First-principles data

Within r²SCAN, TiNb2Pd8 (No. 12) is found to have a mean atoms-in-molecules (AIM) basin volume for Ti of 9.9 Å3, a mean atoms-in-molecules (AIM) basin volume for Nb of 12.9 Å3 and a mean atoms-in-molecules (AIM) basin volume for Pd of 16.7 Å3.
Within r²SCAN, La2OSeF2 (R-3m) is found to have a mean atoms-in-molecules (AIM) basin volume for La of 19.1 Å3, a mean atoms-in-molecules (AIM) basin volume for O of 15.9 Å3, a mean atoms-in-molecules (AIM) basin volume for Se of 33.0 Å3 and a mean atoms-in-molecules (AIM) basin volume for F of 12.0 Å3.
ZrPdZn2 (No. 63) was studied in r²SCAN, where its mean atoms-in-molecules (AIM) basin volume for Zr equals 15.4 Å3, its mean atoms-in-molecules (AIM) basin volume for Pd equals 20.3 Å3 and its mean atoms-in-molecules (AIM) basin volume for Zn equals 15.0 Å3.
Within r²SCAN, Pt6Cu2Al (P42/mnm) is found to have a mean atoms-in-molecules (AIM) basin volume for Pt of 17.2 Å3, a mean atoms-in-molecules (AIM) basin volume for Cu of 10.0 Å3 and a mean atoms-in-molecules (AIM) basin volume for Al of 4.5 Å3.
epsilon-Fe2N was studied in r²SCAN, where its mean atoms-in-molecules (AIM) basin volume for Fe equals 10.4 Å3 and its mean atoms-in-molecules (AIM) basin volume for N equals 9.4 Å3.
Within r²SCAN, HfMn2Ga4 (No. 139) is found to have a mean atoms-in-molecules (AIM) basin volume for Hf of 15.5 Å3, a mean atoms-in-molecules (AIM) basin volume for Mn of 12.5 Å3 and a mean atoms-in-molecules (AIM) basin volume for Ga of 16.7 Å3.
Within r²SCAN, Sc2Mn3Co (No. 12) is found to have a mean atoms-in-molecules (AIM) basin volume for Sc of 11.5 Å3, a mean atoms-in-molecules (AIM) basin volume for Mn of 17.0 Å3 and a mean atoms-in-molecules (AIM) basin volume for Co of 18.6 Å3.
Within r²SCAN, Cu3SnS4 (No. 215) is found to have a mean atoms-in-molecules (AIM) basin volume for Cu of 13.4 Å3, a mean atoms-in-molecules (AIM) basin volume for Sn of 18.4 Å3 and a mean atoms-in-molecules (AIM) basin volume for S of 23.7 Å3.